[MACE-MPA-0 (machine-learned potential)] MoPd2 [Cmcm], (100) facet, 16.4 Å thin film: surface energy = 1.90 J/m²
[SCAN+rVV10] CaO2 [Immm], (001) facet, 9.1 Å thin film (remark: doubtful: it includes the strain energy of another functional's geometry): surface energy = 0.94 J/m²
[r²SCAN] VRh5 [Cmmm], (010) facet, 5.6 Å thin film: surface energy = 2.29 J/m²
[MACE-MPA-0 (machine-learned potential)] ZrGaSe [P4/nmm], (100) facet, 3.7 Å thin film: surface energy = 0.72 J/m²
[r²SCAN] AgS2 [Pa-3], (001) surface, 9.2 Å film: surface energy = 0.32 J/m²
[HSE06] Y3CoTe [P2_1/m], (010) facet, 7.8 Å thin film (remark: doubtful: it includes the strain energy of another functional's geometry): surface energy = 0.96 J/m²
[r²SCAN] HfPd2Ag [P4/mmm], (110) facet, 4.8 Å thin film: surface energy = 1.40 J/m²
[HSE06] cubic Zr2C [Fd-3m], (001) facet, 4.7 Å thin film (remark: doubtful: it includes the strain energy of another functional's geometry): surface energy = 1.81 J/m²
[r²SCAN] W4Rh5Zn [P4/mmm], (101) facet, 5.4 Å thin film: surface energy = 2.96 J/m²
[PET-MAD-S 1.6 (machine-learned potential)] Cd5HgO6 [C2/m], (010) facet, 15.0 Å thin film: surface energy = 1.53 J/m²
[HSE06] BaMg2S3 [Immm], (010) facet, 7.7 Å thin film: surface energy = 0.45 J/m²
[PET-OMat-S (machine-learned potential)] Cr4Ni [Fmmm], (010) surface, 7.7 Å film: surface energy = 2.83 J/m²
[HSEsol] Ca3Ag3AsSb2 [P-62m], (10-10) surface, 19.0 Å film (remark: doubtful: it includes the strain energy of another functional's geometry): surface energy = 0.90 J/m²
[HSE06] IrNiSi [F-43m], (110) surface, 7.7 Å film (remark: doubtful: it includes the strain energy of another functional's geometry): surface energy = 2.19 J/m²
[HSEsol] TaNi6Cu5 [P2/m], (001) facet, 12.2 Å thin film (remark: doubtful: it includes the strain energy of another functional's geometry): surface energy = 1.80 J/m²
[HSE06] Pd6ZnIn5 [C2/m], (010) facet, 20.5 Å thin film (remark: doubtful: it includes the strain energy of another functional's geometry): surface energy = 0.88 J/m²